{"compound": "RbAg2AuSe2", "space_group": "Pnnm, no. 58", "method": "r2SCAN+rVV10", "nearest neighbours (Au–Se) [Å]": 2.46, "nearest neighbours (Ag–Se) [Å]": 2.62, "nearest neighbours (Rb–Se) [Å]": 3.42}
{"compound": "Sr2Au2In", "space_group": "C2/c, no. 15", "method": "r2SCAN meta-GGA", "nearest neighbours (Au–Au) [Å]": 2.82, "nearest neighbours (Au–In) [Å]": 2.85, "nearest neighbours (Sr–Au) [Å]": 3.26}